DFT (r2SCAN) gives a single H atom trapped in an O vacancy in amorphous InGaZnO₄, cooled at 3 K/ps (charge +1, with H bonded to Zn at 1.75 Å, In at 1.92 Å, and 2.75 Å from the nearest O) (remark: a learned potential made the glass; this method's wavenumbers just missed their lab check) a highest harmonic wavenumber of H of 1403 cm-1 and a Bader charge of H of -0.46 e.